SOGGA11 gives Cr3Nb6V2Zr (Cmmm, No. 65) (remark: doubtful: it includes the strain energy of another functional's geometry) an energy of mixing from Nb2VCr and Nb2ZrCr in the P4/mmm structure of 27.10 meV/atom.